electron-induced fragmentation of gas-phase PO into O⁺, a neutral phosphorus atom and 2 outgoing electrons | PBE0-D3(BJ)//ωB97X-D3(BJ) (remark: not checked against measurements) | thermochemical threshold at 0 K: 19.78 eV
Nb in Im-3m, Nb vacancy | r2SCAN | relaxation volume in a 216-site supercell: -8.2 Å^3 | minimum distance between the vacant lattice site and Nb: 2.73 Å
gaseous Mg(thd)2, name: bis(2,2,6,6-tetramethyl-3,5-heptanedionato)magnesium | ωB97M-V//ωB97X-D3(BJ) | E(cation, optimized) − E(cation, neutral geometry): -0.46 eV
free pair of neutral oxygen and rubidium atoms, lowest electronic state found, head-on collision, by centre-of-mass energy | scalar-relativistic Hartree-Fock (remark: not checked against measurements) | r_min at 1 eV: 1.782 Å | r_min at 3 eV: 1.628 Å | r_min at 10 eV: 1.344 Å | r_min at 30 eV: 1.090 Å | r_min at 100 eV: 0.852 Å | r_min at 300 eV: 0.642 Å
baddeleyite-type HfO2, Li_Hf, charge -3 | r2SCAN | Bader charge of one O atom 2.6 Å from the defect center: -1.32 e | Bader charge of one Hf atom 3.0 Å from the defect center: 2.62 e | mean QTAIM charge q(Hf) of 2 atoms 3.4 Å from the centre of the defect: 2.62 e | mean QTAIM charge q(Hf) of 3 atoms 3.5 Å from the centre of the defect: 2.65 e | Bader charge of one O atom 3.6 Å from the defect center: -1.30 e | Bader charge of one O atom 3.7 Å from the defect center: -1.30 e
Mo in Im-3m, carbon displaced off-center from the molybdenum lattice site | RPBE + defect scattering theory | dilute-limit defect resistivity per at.%: 7.67 μΩ cm per at.%
reaction Me-amd* + O* → CH3NC(CH3)NCH2* + OH* on Ru(10-15), Me-amd: N,N'-dimethylacetamidinate | harmonic transition-state theory on optB88-vdW//rev-vdW-DF2 (remark: the same calculation in rev-vdW-DF2 missed its lab check on barriers) | log10 k_fwd (s⁻¹ per site, unit coverages) at 200 °C: -4.4 | log10 k_fwd (s⁻¹ per site, unit coverages) at 300 °C: -1.5 | log10 k_fwd (s⁻¹ per site, unit coverages) at 400 °C: 0.5 | log10 of the reverse reaction rate per site in s⁻¹ at unit coverages and 300 °C: 0.4
Ta(NMe2)5 adsorbed on Si(100)-(2×1), with one Cl on each dimer atom, coverage 0.85 per nm², intact | r2SCAN+rVV10 (remark: the gap nearly closes, so it's sensitive to the cell and method) | net QTAIM charge of the adsorbate: 0.06 e | change in vacuum level on adsorption: -0.39 eV
H-terminated Si0.5Ge0.5(100)-(2×1) with one H per dimer atom, etch step (*Ge)Si(OH)3 + H2O(g) → *GeH + Si(OH)4(g) (H2O breaking the last Si-Ge back bond; once the site has reacted with 2 H2O), at the Si that starts bonded to O at 1.63, O at 1.64, O at 1.64 and Ge at 2.39 Å, whose 2.39 Å bond breaks, 1.22 nm² cell | transition-state theory on HSE06-D3(BJ)//r2SCAN+rVV10 with a ωB97M-V cluster correction (remark: r2SCAN+rVV10 missed its lab check on barriers; one random arrangement of the alloy) | log10 of the rate of passage through the TS in s⁻¹ per free site from the gas-phase reactant at 1 Torr and 25 °C: -12.9 | log10 of the rate of passage through the TS in s⁻¹ per free site from the gas-phase reactant at 1 Torr and 250 °C: -6.7 | log10 of the rate of passage through the TS in s⁻¹ per free site from the gas-phase reactant at 1 Torr and 600 °C: -3.4 | base-10 logarithm of the first-order rate constant in s⁻¹ for reaction of the adsorbed reactant at 25 °C: -8.8 | base-10 logarithm of the first-order rate constant in s⁻¹ for reaction of the adsorbed reactant at 250 °C: -0.1 | base-10 logarithm of the first-order rate constant in s⁻¹ for reaction of the adsorbed reactant at 600 °C: 4.4
aqueous cleavage of the Si-O bond of Si(OH)2(O⁻)-OSiH3 (a cluster model of SiO2 in an alkali) by HF with H3O⁺, 3 further explicit waters, etchant at 1 mol/L, its parts already together, associative path | ωB97M-V/SMD//B3LYP-D4 (remark: this method missed its lab check) | ΔEel(separated reactants → product complex): -152.1 kJ mol⁻¹
HF adsorbed on clean Ge(100)-p(2×2) with tilted dimers, 4.7 molecules nm⁻², removal of one surface atom as GeF(g), 1.28 nm² cell | RPBE//r2SCAN+rVV10 (remark: not checked against measurements; a rebuilt layer, which a real surface needn't reach; an upper bound) | minimum removal energy over the sites sampled, any ligands coming from the surface: 3.23 eV
H interstitial in low-density amorphous InGaZnO4 (5.53 g/cm³) | DD-PBE0 (remark: a learned potential made the glass; not checked against measurements) | SD over sites of the lowest one-hop proton transfer barrier to another O, charge state +1: 0.30 eV